Simulation summary

Crystal	Symmetry	Case	Theory	Volume [Å³ per atom]
rhombohedral ordered ScI$_{1.5}$Br$_{1.5}$	R3	-	PBE+D3(BJ)	34
tetragonal Ba$_3$HfZr$_2$O$_9$	P4/mmm	-	DFT (PBE)	15
MoReS2Se2	P-6m2	-	PBE+D3(BJ)	19
monoclinic Pt$_7$NiGe$_4$Si$_4$	Pm	+0.5% (001) biaxial strain	DFT (PBE)	16
Mg3SeTe2	Imm2	-1.5% uniaxial strain along [100]	DFT-LDA	30
B2 TiCo	Pm$\bar{3}$m	-	PET-OMat-S (machine-learned potential)	13
trigonal ordered Cd$_{0.5}$Zn$_{0.5}$Se	P3m1	-	MACE-MPA-0 (machine-learned potential)	27
rhombohedral W$_3$Mo$_4$	R3m	-	DFT (PBEsol)	16